Simulation summary

[HSEsol] MgScReN4 in #91: formation energy from the elements = -0.83 eV per atom
[r2SCAN] Au7Cd in #139: formation energy from the elements = -0.08 eV per atom
[r2SCAN] Nd2SmPa3O12 in Fddd: formation energy from the elements = -3.95 eV per atom
[r2SCAN] AlTi2O5 in Cmcm: formation energy from the elements = -3.25 eV per atom
[PBEsol] Sr2ThIr8PbGe6Si2 in #123: formation energy from the elements = -0.63 eV per atom
[r2SCAN+rVV10] CsKAgNbS4 in #15: formation energy from the elements = -1.20 eV per atom
[r2SCAN] TiB2O5 in #14: formation energy from the elements = -2.75 eV per atom
[r2SCAN] Pb4Zr9N6 in P-3m1: formation energy from the elements = -1.28 eV per atom